Computed values

[DFT-PBEsol] ordered CaSi0.25Ge0.75 in Cm, no. 8: elastic-constant Debye temperature TD = 372.5 K
[DFT-HSE06] Zr5Zn2Al in I4/mmm, no. 139: C33 = 112.7 GPa, C44 = 74.02 GPa, ν_VRH = 0.331, longitudinal sound speed in the polycrystalline material = 4.865 km s⁻¹, transverse wave speed cT in a polycrystalline solid = 2.443 km s⁻¹, elastic-constant Debye temperature TD = 301.7 K
[PBEsol+D3(BJ)] AlAsSiS in P3m1, no. 156, ε_biax = +1% in the (0001) plane: average electron effective mass = 0.42 m0
[DFT-PBEsol] NbP6O12 in R-3, no. 148: density of states N(E) averaged over approximately EF ± 0.4 eV = 0.279 states/eV per atom
[DFT-r2SCAN] CaAg2S2 in I4_1/amd, no. 141: volume per atom = 21.6 Å^3/atom
[DFT-PBEsol] Sr3SiSe in Imma, no. 74 (remark: doubtful: the gap is so narrow that the bands may be inverted): directionally averaged hole effective mass (harmonic mean) = 0.889 m0
[r²SCAN+D3(BJ)] strontium hexaboride (SrB6) in Pm-3m, no. 221: longitudinal sound speed in the polycrystalline material = 9.574 km s⁻¹, transverse wave speed cT in a polycrystalline solid = 5.928 km s⁻¹, elastic-constant Debye temperature TD = 891.6 K [measured: Debye temperature = 889 K]
[DFT-r2SCAN] BeZnTe2 in I-42d, no. 122: directionally averaged hole effective mass (harmonic mean) = 0.275 m0
[LAK] ordered Ga0.8Al0.2Sb in Cm, no. 8: average electron effective mass = 0.05 m0
[DFT-r2SCAN] Mn2Fe3Ga4 in P-3m1, at 12 GPa: volume per atom = 12.2 Å^3/atom
[PET-OMat-S (machine-learned potential)] WCu5 in Amm2, -4.5% biaxial strain in the (100) plane, other dimensions held: energy relative to the unstrained structure = 75.00 meV/atom, average of the two in-plane principal stresses (tension taken as positive) = -24.21 GPa
[DFT (LDA)] WTi5ZrN7 in R3m, no. 160 (remark: doubtful: it includes the strain energy of another functional's geometry): ΔHf = -2.13 eV/atom
[DFT-r2SCAN] Hf4MgC2As in P-6m2, no. 187: calculated density = 10.21 g/cm3, mean nearest-neighbor separation = 2.465 Å, a-axis lattice constant = 3.344 Å, c-axis lattice parameter = 14.06 Å, mean distance between the magnesium site and the 12 closest atoms = 3.313 Å
[DFT-PBEsol] MgZnHg4S2Se4 in Cm, no. 8: volume per atom = 26.0 Å^3/atom
[TPSS] Co2ZrSi2 in I4/mmm, no. 139, under uniaxial strain of -3% in the [100] direction: calculated bandgap energy = 0.00 eV
[PET-OMat-S (machine-learned potential)] Ba2CrNbO6 in Fm-3m, no. 225 (remark: not the ground state): frequency of the lowest Γ-point optical mode (negative values denote imaginary frequencies) = 120.7 1/cm
[DFT-r2SCAN] GaAl3N2As2 in Cm: shortest N–neighbor distance in the first coordination shell = 1.975 Å, longest N–X distance (X = first-shell neighbor) = 2.056 Å
[DFT-PBEsol] Ru2Cu7Al3 in I-4m2, +1% biaxial strain in the (001) plane: density of states N(E) averaged over approximately EF ± 0.4 eV = 0.459 states/eV per atom, spin polarization around the Fermi energy = -2.41 %, max. atomic spin moment ms = 0.165 μ_B, energy relative to the unstrained structure = 0.569 meV/atom, average of the two in-plane principal stresses (tension taken as positive) = 0.688 GPa
[DFT-PBEsol] SrCu2F6 in C2/m, no. 12: volume per atom = 14.6 Å^3/atom
[DFT-PBEsol] CdPdPtGe2 in I-4m2, no. 119: volume per atom = 18.1 Å^3/atom
[SevenNet-l3i5 (machine-learned potential)] Mn3Co4Ga in P4/mmm, no. 123 (remark: without LO-TO splitting): highest optical phonon frequency at Γ = 250 1/cm
[DFT (LDA)] NaLiZrF6 in P312, no. 149 (remark: doubtful): average electron effective mass = 4.98 m0
[MACE-MPA-0 (machine-learned potential)] VNb5Sn2 in P-4m2, no. 115: polycrystalline shear modulus in the Voigt-Reuss-Hill approximation = 62.98 GPa, polycrystalline Young's modulus (Hill) = 163.6 GPa, C11 = 223.7 GPa, C12 = 94.30 GPa, C13 = 80.49 GPa, C33 = 259.8 GPa
[DFT-HSE06] Cs2SnIClBr2 in Pm: calculated smallest direct gap = 1.218 eV